When ordered Ge$_{0.25}$Sn$_{0.625}$Si$_{0.125}$ (Cmm2) ((001) plane strained biaxially by +1.5%) is calculated with SevenNet-0 (machine-learned potential), the volume is 32.9 Å³/atom.
We ran DFT (PBEsol) on ordered In$_{0.5}$Ga$_{0.5}$Se (C2/c) (remark: doubtful: this method may have relaxed the cell to another structure than the given one) and found that its volume is 24.6 Å³/atom.